Simulation summary

According to r2SCAN ΔSCF on r2SCAN+rVV10 geometries, a surface Zr atom (bonded to 6 O, and to O of the adsorbate; 1.1 Å below the adsorbate-free surface's top heavy atom) beside reacted MeOH (split into CH3O (on Zr) and H (on O)) on clean (001)-oriented monoclinic ZrO₂ surface (0.93 nm⁻² coverage) (remark: its lab check passed, but had no case like this; the surface is metastable, as it has a lower form; other products may be lower; less sure for a transition metal in a compound) has a ΔBE(Zr 3d5/2) vs. the substrate peak of 0.34 eV, a Zr 3d5/2 initial-state shift vs. the substrate line of 0.24 eV and a final-state relaxation term in BE(Zr 3d5/2) − BE(substrate Zr 3d5/2) of 0.10 eV.